At the r2SCAN+rVV10 level, defect chalcopyrite ZnGa<sub>2</sub>Se<sub>4</sub> shows a binding energy of a hydrogen-like donor of 25.3 meV, an orbital radius of a hydrogen-like donor of 29.1 Å and a static permittivity that screens a point charge of 9.8.
According to r2SCAN+U, SrBi3Fe3TiO12 in R3 has a volume of 12 Å³/atom.
According to HSE06 hybrid DFT, Ca<sub>3</sub>GaAs<sub>3</sub> in Pnma, no. 62 has a formation energy of -1.1 eV/atom.
According to r2SCAN meta-GGA, C36 Laves phase MgNi<sub>2</sub> has a shear modulus of 68 GPa and a Young's modulus of 176 GPa.
At the r2SCAN+D4 level, Zn2Si2As3P in C2 shows a density of 4.47 g/cm³ and an energy above competing phases of 4 meV/atom.
According to HSE06 hybrid DFT, K<sub>2</sub>Sn(OH)<sub>6</sub> in R-3, no. 148 has a magnetic moment of 0.0 μB/atom.
At the r2SCAN meta-GGA level, the (010) surface of CsBiO2 in C2/c shows an ionization potential of 3.7 eV.
According to G0W0 from r2SCAN (with r2SCAN's spin-orbit coupling added), AgInTe2 in P-4m2 has a computed least direct gap by G0W0 with spin-orbit coupling of 0.48 eV and a computed excess of the least direct gap over the band gap by G0W0 with spin-orbit coupling of 0.00 eV.
At the r2SCAN+rVV10 level, CsGaS<sub>3</sub> in P2<sub>1</sub>/c, no. 14 shows a bulk modulus of 16 GPa.
According to r2SCAN meta-GGA, Fe<sub>3</sub>Pd<sub>4</sub> in I4/mmm, no. 139 has a largest atomic moment of 3.42 μB, a magnetisation of 1.28 T, a size of the spin polarisation at Fermi level of 61 % and a lead of parallel spins over the best other order of 7 meV per magnetic atom.
According to r2SCAN meta-GGA, Ca<sub>24</sub>Ru<sub>5</sub>MoO<sub>36</sub> in P-3, no. 147 has a density of 4.23 g/cm³, an energy above competing phases of 44 meV/atom and a cohesive energy of 5.59 eV/atom.
According to r2SCAN+rVV10, AgMg2GaS4 in Pmn21 has a computed least direct gap of 2.81 eV.